Computed values

compound; system; functional; remark; adiabatic electron affinity (the anion is in loosely held pieces) [eV]
gaseous TiF3(thf); name: trifluoro(tetrahydrofuran)titanium; ωB97M-V//ωB97X-D3(BJ); "not checked against measurements; a ground state's spin is unsure"; 0.30